According to optB88-vdW//rev-vdW-DF2, CoCl adsorbed on the CH₃-precovered (6.6 nm⁻²), Al/Co-terminated CoAl(110) surface (periodic surface cell of 0.91 square nanometres) (remark: the same calculation in rev-vdW-DF2 missed its lab check on clean surfaces) has a formation energy relative to Co(s), HCl(g) and H₂(g) of -0.04 eV. According to r2SCAN, an In atom (bonded to 6 O; 3.92 Å from the defect) at an O vacancy holding two H (charge 0; as two H on metals; the missing O was bonded to 2 Ga; nearest metals Ga at 1.7 Å, Ga at 1.9 Å, Ga at 2.6 Å, In at 3.4 Å and In at 3.5 Å) in amorphous InGaO_x (In/Ga = 1/2) (remark: such values missed their lab check, which had only other elements; a learned potential made the glass; includes a lasting rearrangement of the glass) has a ¹¹⁵In quadrupolar coupling constant C_Q of -270 MHz and an electric-field-gradient (EFG) asymmetry η of 0.64.